First-principles data

- Cr2MoMn (R-3m): r²SCAN (remark: doubtful) total magnetic moment per atom 0.16 Bohr magnetons per atom
- ScZrRhCu (F-43m), +1.5% (001) biaxial strain: r²SCAN (remark: without LO-TO splitting) highest-frequency Γ mode without LO–TO splitting 241 cm^-1
- RbTaSI4 (C2): rVV10 volume 37.1 Å^3/atom
- KLi2P (R-3m): HSE06 electron band mass 0.27 m_e